Computed values

compound & system & functional & remark & NQCC C_Q for ¹⁷O [MHz] \\
\hline
amorphous InGaZnO4 (cooled at 270 K/ps) & O atom (bonded to 1 In, 1 Ga and 1 Zn; to 2 In, 1 Ga and 1 Zn without the defect; 2.33 Å from the defect) at an O vacancy holding two H (charge +2; as one H on metal and a hydroxyl; the missing O was bonded to 2 In and 2 Zn; nearest metals Zn at 1.7 Å, Zn at 1.9 Å, In at 2.9 Å, In at 3.4 Å and Ga at 3.5 Å) & LAK on r2SCAN geometries & such values missed their lab check; a learned potential made the glass; includes a lasting rearrangement of the glass & 3.69 \\